r2SCAN+rVV10 gives rearranged fluorinated m-ZrO2(-111) with surface F, after 2.3 O/nm² are each replaced by 2 F (A = 1.33 nm² per surface cell) (remark: a rebuilt layer, which a real surface needn't reach) a valence band maximum of the slab's upper half relative to vacuum of -9.14 eV and a vacuum-referenced CBM projected on the upper half of the slab of -4.26 eV.